| crystal | space group | system | functional | remark | result |
|---|---|---|---|---|---|
| 4H-silicon carbide | P63mc | S_C-C_i | HSE06 hybrid DFT | S_C–C_i(+3) is lower with its parts further apart; the host may rearrange around S_C–C_i(+3) | association energy (S_C (q = +2) + C_i (q = +1) → (S_C–C_i) (q = +3), energy released on pairing) -1.70 eV |
| alpha-quartz silicon dioxide | - | S_O-Cu_i | HSE06 hybrid DFT | S_O–Cu_i(+2) is lower with its parts further apart | association energy (S_O (q = +1) + Cu_i (q = +1) → (S_O–Cu_i) (q = +2), energy released on pairing) 0.27 eV |